First-principles data

In_W in a-W39Si23N38, averaged over sites | RPBE on r²SCAN geometries (remark: not checked against measurements; a learned potential made the glass; only 2 sites gave a value; sites were chosen for an easy hop of the host's atom) | barrier to hop into a neighbouring W vacancy: 1.03 eV
unsupported (112) nanosheet comprising 8 cationic layers of t-HfO2 (P42/nmc), top and bottom surfaces each with 1 × (3 O removed, 2 N put in their place) per 36 Å² in-plane cell, indices in the 3.6 × 3.6 × 5.2 Å basis | HSE06 on r²SCAN+rVV10 geometries (remark: this method missed its lab check; it may have no barrier to the lower form; only metastable; the k-mesh can miss a band edge) | ionisation energy (from the bulk band edge, mean of both faces): 6.94 eV
initially bare TiN(100), after 5.6 exchanges per nm² of N for O, one impact of a neutral 25 eV Ar atom, normal incidence, impact parameter 1.02 Å to a topmost O and 1.35 Å to Ti at 0.2 Å below the top, T = 0 K | r²SCAN molecular dynamics (remark: one trajectory, not a mean) | greatest recoil energy of any of the slab's O atoms: 5.08 eV
Ge dangling bond with two Ge and one Si back-bond near the SiO2/Si0.25Ge0.75(001) interface, the Si0.25Ge0.75 relaxed, 0.5 Å into the Si0.25Ge0.75 from interface 2, total charge 0, reaction: Ge• + HF → Ge-F + H | LC-ωPBE (remark: one path at one site in one model; not checked against measurements) | reaction energy from separated reactants to separated products: 0.96 eV
zinc-blende InP, point defect B_In, zero net charge | HSE06 (partly with r²SCAN force constants) + T-matrix (remark: not checked against measurements) | lowest resonant phonon-scattering frequency (sharp or broad, from the scattering phase shifts): 3.3 THz
Co (P63/mmc), cleavage on the (11-20) plane, cut between atomic planes 1.23 Å apart | DFT (PBEsol) | rigid separation energy (at a rigid opening of 0.15 Å): 0.170 J/m² | rigid separation energy (at a rigid opening of 0.3 Å): 0.574 J/m² | rigid separation energy (at a rigid opening of 0.45 Å): 1.097 J/m² | rigid separation energy (at a rigid opening of 0.56 Å): 1.509 J/m² | rigid separation energy (at a rigid opening of 0.6 Å): 1.659 J/m² | rigid separation energy (at a rigid opening of 0.8 Å): 2.387 J/m²
4H-SiC (P63mc), vanadium (V, which isn't a vacancy) on Si's site next to a vacancy of C, 4H polytype, charge +2, spin 1/2, on the hexagonal site of C and the quasi-cubic site of Si, about Cs symmetry | DD-PBE0 on HSE06 geometries | net spin on all the C atoms: -0.04 electrons | net spin on all the Si atoms: 0.06 electrons | net spin on all the V atoms: 0.99 electrons
cubic SrTiO3 (Pm-3m) containing 1.0×10²¹ cm⁻³ substitutional Hf on Ti sites (6.25% site fraction), periodic charge-neutral doping, pristine r2SCAN lattice constants, SOC not included | TASK on r²SCAN geometries (remark: not checked against measurements; forms that distort the whole host were lower) | shift of the valence band edge on doping (aligned at the host's cores): -0.021 eV | spectral weight kept by the valence band edge: 100 % | share of the valence band edge on Hf: 0.0 % | shift of the conduction band edge on doping (aligned at the host's cores): 0.044 eV | spectral weight kept by the conduction band edge: 83 % | share of the conduction band edge on Hf: 0.4 %
Ca-doped polar orthorhombic Hf0.5Zr0.5O2 (Pca2₁) with Ca on 6.25% of cation sites and charge-compensating vacancies on 3.12% of O sites, (001)-oriented film at +2% epitaxial strain, biaxial, one Hf15Zr15Ca2O62 special quasirandom structure, uniform switching through the Pbcm phase, oxygen ions passing through the cation planes | DFT (r2SCAN) (remark: the same calculation in r2SCAN+rVV10 missed its lab check; real films switch at far lower fields) | intrinsic coercive field from the path's steepest slope (forward): 18.2 MV/cm | intrinsic coercive field from the path's steepest slope (backward): 18.2 MV/cm
Mg3CdTe4 (P-43m, No. 215), point defect Bi_Cd, ordered phase of the alloy | r²SCAN+rVV10 with HSE06 band edges | highest stable charge: 1 e | lowest stable charge: -1 e
diamond-cubic Ge, point defect Mn_i, at the measured lattice, charge +2, spin 5/2, about Td symmetry, nucleus: Ge with 4 Ge at 2.45 to 2.53 Å and 1 Mn at 2.88 Å, 2.88 Å from the atom with the most spin, mean of 6 alike | r²SCAN on HSE06 geometries | net spin on the atom (in its Voronoi cell): 0.032 electrons
the reaction AlCl* → Al* + Cl* on Rh(100) | RPBE//rev-vdW-DF2 | activation barrier from the adsorbed reactant: 1.04 eV | energy of the transition state relative to the gas-phase reactant: -2.27 eV
β-Si3N4(0001) with surface densities of 6.0 nm⁻² for NH2 and 6.0 nm⁻² for NH, band of the N-C stretch of CH2 bonded to C and N (mixed with the C-C stretch of CH3 bonded to C; rock of CH3 bonded to C; the lower in wavenumber of 2 such; one mode per cell) at the reacting site before the step N-Hf(NH2)(NEtMe)2* + NH3 → N-Hf(NH2)2(NEtMe)* + HNEtMe (earlier: Hf(NEtMe)4 binds at N-H and loses NEtMe as HNEtMe, then NH3 replaces the grafted group's NEtMe with NH2, releasing HNEtMe), slab model with a cell area of 1.5 nm² | r²SCAN+rVV10 (remark: such values missed their lab check in r2SCAN+rVV10) | harmonic wavenumber: 899 cm-1 | harmonic wavenumber with D in place of H: 730 cm-1
hydroxylated α-Al2O3(0001) with 15.3 bridging OH/nm², reaction O-AlMe2* + O3 → O-AlMe(CH2-OOOH)* (oxidant's insertion; following O-H* + AlMe3 → O-AlMe2* + CH4; the grafted Al is bonded to one O and one OH of the surface), 1.37 nm² simulation cell | RPBE//r²SCAN+rVV10 (remark: not checked against measurements; a higher saddle may lie on the way; one determinant describes ozone poorly; other bonds change too) | reverse barrier (largest rise from a minimum to a saddle): 2.20 eV
AuAl2 (Fm-3m), interstitial Ar, another low site, Ar takes a site of Al and pushes that atom out, Ar next to 4 Au and 7 Al, host Al displaced off the lattice sites, 0.39 Å from the nearest ideal Al site | RPBE on rescaled r²SCAN geometries (remark: not checked against measurements) | relative energy (above r2SCAN's most stable site, which has Ar next to 8 Al and 6 Au; without zero-point energy): 0.22 eV
cubic Y2O3, point defect Fe_Y, charge +1, spin 2, on the Y site with 6 O at a mean 2.28 Å, about Ci symmetry, nucleus: Y with 6 O at 2.23 to 2.43 Å, 3.47 Å from the atom with the most spin, mean of 2 alike | hybrid DFT (HSE06) (remark: hardly checked against measurements for such a metal; the isotropic part lacks core polarization) | principal ⁸⁹Y hyperfine value (smallest in size): -0.70 MHz | principal ⁸⁹Y hyperfine value (middle in size): -0.77 MHz | principal ⁸⁹Y hyperfine value (largest in size): -1.20 MHz